Be2TeS (P-4m2) was studied in hybrid DFT (HSE06), where its calculated direct band gap equals 2.421 eV.